Computed values

compound & symmetry & method & result \\
\hline
InSbSTe$_{2}$ & C2/m & r2SCAN+D4 & volume 30 Å³/atom \\
NaGaI$_{4}$ & I$\bar{4}$ & MACE-MPA-0 (machine-learned potential) & elastic constant C44 2.97 GPa; Poisson's ratio (Hill average) 0.294; longitudinal speed of sound in a polycrystal 1.270 km/s; transverse speed of sound in a polycrystal 0.686 km/s; elastic Debye temperature 61.84 K \\